formula, case, theory, remark, result
Co_Al substitutional defect at the Σ5 (310)[001] symmetric tilt GB in CuAl2 (θ), Γ = 1/0.91 atoms/nm², RPBE, "not checked against measurements; a lower, rearranged form isn't counted", Rice-Wang change in the work of separation per solute atom (negative if embrittling) (solute at its most stable site on either fracture surface) 0.66 eV
interstitial H at the coincidence interface of RuAl(110) with Ti-terminated TiN(111), "one solute atom per 1.64 nm², matched at 13:21 surface cells, rotated by 11.3°, TiN strained by 1.7% and -1.2%", RPBE, "the same calculation in r2SCAN missed its lab check; an idealized interface, with no sites tried inside the TiN; the conductor would break within itself first", Rice-Wang change in the work of separation per solute atom (negative if embrittling) (solute on the RuAl fracture surface) -0.45 eV
S in place of Mo at the MoSi2(110) (tetragonal) / TiN(111) (Ti-terminated) coincidence interface, "1 solute per 0.71 nm², 4:9 surface unit cell match, twist angle 0.1°, TiN strain 0.9% and 0.6%", DFT (PBEsol), "the same calculation in r2SCAN missed its lab check; an idealized interface, with no sites tried inside the TiN; the conductor would break within itself first", Rice-Wang change in the work of separation per solute atom (negative if embrittling) (solute on the MoSi2 fracture surface) -2.05 eV
Al-doped Σ13 (31-40)[0001] symmetric tilt grain boundary in hcp Ru, Γ = 1/0.83 atoms/nm², DFT (PBEsol), only its sign in r2SCAN was checked against measurements, Rice-Wang change in the work of separation per solute atom (negative if embrittling) (solute at its most stable site on either fracture surface) -0.84 eV
Ni at the Σ9 (114)[1-10] symmetric tilt grain boundary in bcc Mo, one solute atom per 0.84 nm², DFT (PBEsol), only its sign in r2SCAN was checked against measurements, Rice-Wang change in the work of separation per solute atom (negative if embrittling) (solute left where the cleavage finds it) 0.00 eV
Cl at the coincidence interface of Rh(111) with β-Si3N4(0001), "one solute atom per 1.56 nm², matched at 25:3 surface cells, rotated by 30°, Si3N4 strained by 2% and 2%", DFT (PBEsol), "the same calculation in r2SCAN missed its lab check; an idealized interface, with no sites tried inside the Si3N4", Rice-Wang change in the work of separation per solute atom (negative if embrittling) (solute on the Rh fracture surface) -2.68 eV
Σ3 (112)[1-10] symmetric tilt CSL boundary in CsCl-type RuAl with Al substituted by Ta, Γ = 1/0.87 atoms/nm², r2SCAN meta-GGA, not checked against measurements; the host has moments that may be an artifact, Rice-Wang change in the work of separation per solute atom (negative if embrittling) (solute at its most stable site on either fracture surface) 0.13 eV; change in the work of separation per area (solute at its most stable site on either fracture surface) 0.02 J/m²; free-surface segregation energy from a substitutional site in bulk RuAl (negative if bound) (solute at its most stable site on either fracture surface) 0.00 eV
S substituting for Co at the coincidence interface of B20 CoSi(001) with two sheets of graphene, "0.77 nm² per solute atom, 4:15 coincidence of surface unit cells, 15° in-plane rotation, strain in graphene of 0.8% and -3%", RPBE+D4, "the same calculation in r2SCAN missed its lab check; an idealized interface, with no sites tried inside the graphene; the interface was relaxed in a higher electronic state; a lower, rearranged form isn't counted; the host has moments that may be an artifact", Rice-Wang change in the work of separation per solute atom (negative if embrittling) (solute on the CoSi fracture surface) -0.72 eV
"C at the Rh(111)‖3C-SiC(111) coincidence interface, SiC being Si-terminated", "1 solute per 0.75 nm², 4:3 surface unit cell match, twist angle 30°, SiC strain 0.7% and 0.7%", RPBE, "the same calculation in r2SCAN missed its lab check; an idealized interface, with no sites tried inside the SiC; the conductor would break within itself first", Rice-Wang change in the work of separation per solute atom (negative if embrittling) (solute on the Rh fracture surface) -0.27 eV
B at the Ru(0001)/O-terminated α-quartz SiO2(0001) coincidence interface, "1 solute per 0.82 nm², 13:4 surface unit cell match, twist angle 13.9°, SiO2 strain -0.9% and -0.9%", RPBE, "the same calculation in r2SCAN missed its lab check; an idealized interface, with no sites tried inside the SiO2; the fracture surfaces are metastable; the bare oxygen-rich face may have a lower form", Rice-Wang change in the work of separation per solute atom (negative if embrittling) (solute on the Ru fracture surface) 1.61 eV
"interfacial Cl in the Rh(111)/Ta-TaN(0001) coincidence interface (Ta-terminated TaN, WC structure type)", "1 solute per 1.00 nm², 16:13 surface unit cell match, twist angle 13.9°, TaN strain 1.5% and 1.5%", DFT (PBEsol), "the same calculation in r2SCAN missed its lab check; an idealized interface, with no sites tried inside the TaN; the conductor would break within itself first", Rice-Wang change in the work of separation per solute atom (negative if embrittling) (solute on the TaN fracture surface) -5.88 eV
"interfacial Cu in the Ir(111)/Ta-TaN(0001) coincidence interface (Ta-terminated TaN, WC structure type)", "1 solute per 1.02 nm², 16:13 surface unit cell match, twist angle 13.9°, TaN strain 2.7% and 2.7%", RPBE, "the same calculation in r2SCAN missed its lab check; an idealized interface, with no sites tried inside the TaN; the conductor would break within itself first", Rice-Wang change in the work of separation per solute atom (negative if embrittling) (solute on the TaN fracture surface) -0.58 eV
interstitial B at the coincidence interface of tetragonal WSi2(110) with Ti-terminated TiN(111), "1 solute per 0.71 nm², 4:9 surface unit cell match, twist angle 0.2°, TiN strain 1.2% and 0.4%", RPBE, "the same calculation in r2SCAN missed its lab check; an idealized interface, with no sites tried inside the TiN; the conductor would break within itself first", Rice-Wang change in the work of separation per solute atom (negative if embrittling) (solute on the WSi2 fracture surface) -0.29 eV
Ru at the coincidence interface of Cu(111) with Al-terminated α-Al2O3(0001), "one solute atom per 0.72 nm², matched at 13:4 surface cells, rotated by 13.9°, Al2O3 strained by -4.2% and -4.2%", r2SCAN meta-GGA, "this method missed its lab check; an idealized interface, with no sites tried inside the Al2O3; the cell's two interfaces act on each other across the thin layer; the fracture surfaces are metastable", Rice-Wang change in the work of separation per solute atom (negative if embrittling) (solute on the Cu fracture surface) -0.03 eV; change in the work of separation per area (solute on the Cu fracture surface) -0.01 J/m²
C interstitial at the coincidence-site-lattice interface between Al3Sc(111) and O-terminated α-SiO2(0001) (quartz), "1 solute per 0.87 nm², 3:4 surface unit cell match, twist angle 30°, SiO2 strain 1.7% and 1.7%", r2SCAN meta-GGA, "this method missed its lab check; an idealized interface, with no sites tried inside the SiO2; the partner has distorted; a lower structure may exist; the fracture surfaces are metastable; the conductor would break within itself first; the bare oxygen-rich face may have a lower form", Rice-Wang change in the work of separation per solute atom (negative if embrittling) (solute on the Al3Sc fracture surface) 0.12 eV; change in the work of separation per area (solute on the Al3Sc fracture surface) 0.02 J/m²
interstitial H at the coincidence interface of C54 TiSi2(001) with bcc Ta(110), "solute coverage of one atom per 1.18 nm², 6 surface cells matched to 15, twisted by 10.7°, Ta under 1.6% and 0.2% strain, shortest axis taken as a and longest as c", r2SCAN meta-GGA, "this method missed its lab check; an idealized interface, with no sites tried inside the Ta; the conductor would break within itself first", Rice-Wang change in the work of separation per solute atom (negative if embrittling) (solute on the TiSi2 fracture surface) 0.19 eV; change in the work of separation per area (solute on the TiSi2 fracture surface) 0.03 J/m²
ruthenium solute at the Σ11[1-10](113) symmetrical tilt grain boundary in face-centered cubic copper, Γ = 1/0.85 atoms/nm², RPBE, only its sign in r2SCAN was checked against measurements, Rice-Wang change in the work of separation per solute atom (negative if embrittling) (solute left where the cleavage finds it) 0.83 eV
H in an interstitial site at the Al3Sc(111)–Ru(0001) coincidence boundary, "Γ = 1/0.87 atoms/nm², 3:13 interface supercell, twisted by 16.1°, Ru lattice strained 2.7% and 2.7%", r2SCAN meta-GGA, "this method missed its lab check; an idealized interface, with no sites tried inside the Ru; the conductor would break within itself first", Rice-Wang change in the work of separation per solute atom (negative if embrittling) (solute on the Ru fracture surface) -0.76 eV; change in the work of separation per area (solute on the Ru fracture surface) -0.14 J/m²
Ge at the Cu(111)/β-Si3N4(0001) coincidence interface, "1 solute per 0.50 nm², 9:1 surface unit cell match, twist angle 0°, Si3N4 strain -0.3% and -0.3%", r2SCAN meta-GGA, "this method missed its lab check; an idealized interface, with no sites tried inside the Si3N4; the conductor would break within itself first; the fracture surfaces are metastable", Rice-Wang change in the work of separation per solute atom (negative if embrittling) (solute on the Cu fracture surface) -0.66 eV; change in the work of separation per area (solute on the Cu fracture surface) -0.21 J/m²
W at the coincidence interface of Mo(110) with Ti(0001), "one solute atom per 1.05 nm², matched at 15:14 surface cells, rotated by 0.4°, Ti strained by 1.4% and -0.6%", RPBE, "the same calculation in r2SCAN missed its lab check; an idealized interface, with no sites tried inside the Ti; the partner has distorted; a lower, rearranged form isn't counted; the host has moments that may be an artifact", Rice-Wang change in the work of separation per solute atom (negative if embrittling) (solute on the Mo fracture surface) 0.31 eV
N at the coincidence interface between Cu(111) and N-terminated TiN(111), "1 solute per 0.66 nm², 4:3 surface unit cell match, twist angle 30°, TiN strain -2.4% and -2.4%", r2SCAN meta-GGA, "this method missed its lab check; an idealized interface, with no sites tried inside the TiN", Rice-Wang change in the work of separation per solute atom (negative if embrittling) (solute on the TiN fracture surface) -1.38 eV; change in the work of separation per area (solute on the TiN fracture surface) -0.33 J/m²
Al impurity at the Σ9 (114)[1-10] symmetric tilt grain boundary in face-centered cubic Rh, Γ = 1/1.23 atoms/nm², DFT (PBEsol), only its sign in r2SCAN was checked against measurements; the fracture surfaces are metastable, Rice-Wang change in the work of separation per solute atom (negative if embrittling) (solute at its most stable site on either fracture surface) -0.24 eV
B interstitial at the Σ5 (310)[001] symmetric tilt grain boundary in CsCl-type RhAl, Γ = 1/0.84 atoms/nm², r2SCAN meta-GGA, not checked against measurements, Rice-Wang change in the work of separation per solute atom (negative if embrittling) (solute at its most stable site on either fracture surface) -0.20 eV; change in the work of separation per area (solute at its most stable site on either fracture surface) -0.04 J/m²; free-surface segregation energy from an interstitial site in bulk RhAl (negative if bound) (solute at its most stable site on either fracture surface) -4.88 eV
interstitial N at the coincidence interface of tetragonal MoSi2(110) with β-Si3N4(0001), "1 solute per 0.53 nm², 3:1 surface unit cell match, twist angle 29.9°, Si3N4 strain 3.1% and 2.8%", RPBE, "the same calculation in r2SCAN missed its lab check; an idealized interface, with no sites tried inside the Si3N4; the fracture surfaces are metastable; includes a transfer of charge that parted faces wouldn't have", Rice-Wang change in the work of separation per solute atom (negative if embrittling) (solute on the Si3N4 fracture surface) 0.71 eV